Computed values

r²SCAN+rVV10 predicts that HfCl4 adsorbed on a full inhibitor layer of (dimethylamino)trimethylsilane (bound by SiMe3(NMe2) + H* → SiC3H9* + C2H7N; 2.5 per nm²), less one molecule per cell, on amorphous HfO2 with 6.7 OH per nm² (1.19 nm² cell) (remark: one patch of a glass that a learned potential made) has a shortest distance from the molecule's Cl to the surface's Hf of 2.69 Å, a shortest distance from the molecule's Hf to the surface's O of 2.03 Å, a height of the precursor's Hf above the undisturbed layer's top heavy atom of -3.0 Å and a net Bader charge of the adsorbed molecule of -0.18 e.

HSE06 predicts that C on N's site in wurtzite AlN (P63mc) (charge +1, spin 1, about C1 symmetry, nucleus: Al with 3 N at 1.86 to 1.89 Å and 1 C at 1.97 Å, 1.97 Å from the atom with the most spin) (remark: the isotropic part lacks core polarization) has an isotropic ²⁷Al hyperfine coupling a of -22.0 MHz and an axial ²⁷Al hyperfine coupling b (A∥ = a + 2b) of 1.13 MHz.

PBE0-D3(BJ)//ωB97X-D3(BJ) predicts that gaseous CrO2 (name: chromium dioxide) (remark: not checked against measurements; the double hybrid and the other functionals disagree) has a vertical ionization energy of 10.27 eV.

scalar-relativistic r²SCAN predicts that an isolated pair of neutral Br and Nb atoms (lowest electronic state found, positive if the Nb end is positive) has a dipole moment (2.2 Å apart) of 2.36 D.

transition-state theory on rev-vdW-DF2//r²SCAN+rVV10 (no better than guessing on published processes) predicts that the initial uptake of tetraisopropoxohafnium after the inhibitor (dimethylamino)trimethylsilane (100 Pa; a layer with a one-molecule gap in each cell wherever it stays) on bare Cu(111) versus amorphous SiO2 with 4.1 OH per nm² (precursor at 10 Pa) (remark: this method missed its lab check on sticking probabilities; first steps on ideal surfaces, not a film's selectivity; one patch of a glass that a learned potential made; the limits are for a further step that takes 1 s or no time; the slab has a lower form; this approach missed its lab check on selectivity; uptake on Cu(111) may be too high; uptake on SiO2 is rough) has a lower limit of log10 of the uptake rate on Cu(111) over that on SiO2 (150 °C) of 0.7, a lower limit of log10 of the uptake rate on Cu(111) over that on SiO2 (250 °C) of 0.7, a upper limit of log10 of the uptake rate on Cu(111) over that on SiO2 (150 °C) of 3.4 and a upper limit of log10 of the uptake rate on Cu(111) over that on SiO2 (250 °C) of 3.9.

r²SCAN + T-matrix and Boltzmann transport predicts that B on Al's site in zinc-blende AlAs (F-43m) (neutral, 1e20 defects/cm³) (remark: this method missed its lab check) has a mean phonon-defect scattering rate from the force-constant change alone (0.5 THz) of 0.0060 ns⁻¹, a mean phonon-defect scattering rate from the force-constant change alone (1 THz) of 0.11 ns⁻¹, a mean phonon-defect scattering rate from the force-constant change alone (1.5 THz) of 0.73 ns⁻¹, a mean phonon-defect scattering rate from the force-constant change alone (2 THz) of 3.8 ns⁻¹, a mean phonon-defect scattering rate from the force-constant change alone (3 THz) of 38 ns⁻¹ and a mean phonon-defect scattering rate from the force-constant change alone (4 THz) of 67 ns⁻¹.

rev-vdW-DF2 gives SiHBr_ads → SiH_ads + Br_ads on silicon-terminated TiSi2(111) with the C54 structure (remark: not checked against measurements) a reaction energy (each species adsorbed separately) of 0.02 eV.

ωB97M-V//ωB97X-D3(BJ) gives the gas-phase electron-impact dissociative ionization e + InCl2(NC4H8) → InCl2⁺ + NC4H8 + 2e (ligand: pyrrolidino) (remark: not checked against measurements) a thermochemical threshold energy at 0 K of 10.41 eV.